Simulation summary

Compound, System, Method, Remark, Result
methyl-terminated OSG (SiCOH) with Me/Si ≈ 0.33 (Si30C10O55H30 cell), "reaction Si-CH3 + HCl → Si-Cl + CH4 of one molecule with one Si-CH3 bond, at the saddle point for one representative bond, initial d(Si–C) = 1.83 Å, attacked Si bound to 3 O + 1 C, leaving C to 3 H + 1 Si, initial angles to the bond at C = 109°, 111°, 112°", r2SCAN+rVV10, the glass is a bond-switching model, imaginary wavenumber with the rest of the glass held still 237 cm-1; distance from the attacked Si to the leaving C 2.20 Å; distance from the attacked Si to the molecule's Cl 2.65 Å; distance from the molecule's Cl to the transferred H 1.89 Å; distance from the leaving C to the transferred H 1.20 Å
amorphous hydrogenated silicon nitride (SiN:H) with 20 atomic percent hydrogen (simulation cell Si44N62H26), "reaction Si-H + H2 → Si-H + H2 of one molecule with one Si-H bond, at one 1.47 Å bond picked as typical, with the attacked Si bonded to 1 H and 3 N, and the leaving H to 1 Si, at the transition state", r2SCAN+rVV10, the glass is a bond-switching model; other bonds change too, imaginary wavenumber with the rest of the glass held still 1254 cm-1; distance from the attacked Si to the leaving H 1.72 Å; distance from the attacked Si to the molecule's attacking H 1.71 Å; distance from the molecule's attacking H to the transferred H 1.00 Å; distance from the leaving H to the transferred H 1.06 Å
non-crystalline SiCN hydrogenated to 39 at.% H (cell formula Si36N22C28H54), "reaction Si-C + NH3 → Si-NH2 + H-C of one molecule with one Si-C bond, at one 1.85 Å bond picked as typical, with the attacked Si bonded to 1 H, 1 N and 2 C, and the leaving C to 1 H and 3 Si at angles of 106°, 110° and 116° to the bond, at the transition state", r2SCAN+rVV10, the glass is a bond-switching model; other bonds change too, imaginary wavenumber with the rest of the glass held still 1309 cm-1; distance from the attacked Si to the leaving C 2.01 Å; distance from the attacked Si to the molecule's N 1.81 Å; distance from the molecule's N to the transferred H 1.51 Å; distance from the leaving C to the transferred H 1.40 Å
"amorphous Si40C44H60 (SiC:H, [H] = 42 at.%)", "reaction Si-H + H2 → Si-H + H2 of one molecule with one Si-H bond, at one 1.5 Å bond picked as typical, with the attacked Si bonded to 1 H and 3 C, and the leaving H to 1 Si, at the transition state", r2SCAN+rVV10, the glass is a bond-switching model; other bonds change too, imaginary wavenumber with the rest of the glass held still 1392 cm-1; distance from the attacked Si to the leaving H 1.77 Å; distance from the attacked Si to the molecule's attacking H 1.80 Å; distance from the molecule's attacking H to the transferred H 1.01 Å; distance from the leaving H to the transferred H 1.08 Å
amorphous SiBCN with 8% H (modelled as Si28B24N54C8H10), "reaction B-C + HF → B-F + H-C of one molecule with one B-C bond, at one 1.61 Å bond picked as typical, with the attacked B bonded to 2 N and 1 C, and the leaving C to 1 B and 3 Si at angles of 102°, 110° and 132° to the bond, at the transition state", r2SCAN+rVV10, the glass is a bond-switching model, imaginary wavenumber with the rest of the glass held still 818 cm-1; distance from the attacked B to the leaving C 1.88 Å; distance from the attacked B to the molecule's F 1.87 Å; distance from the molecule's F to the transferred H 1.24 Å; distance from the leaving C to the transferred H 1.30 Å